First-principles data

At the HISS level, germanium substituting for hafnium near the interface of amorphous HfO2 on amorphous SiO2 (7-coordinated site (all O) in amorphous HfO2, 0.1 Å away from interface 2) (remark: one site in one model; a metastable level in HSE06; includes a wider rearrangement of the stack; not converged with the cell's size; the same calculation in HSE06 missed its lab check) shows a (-1/-2) charge transition level above the VBM of amorphous HfO2 of 3.10 eV.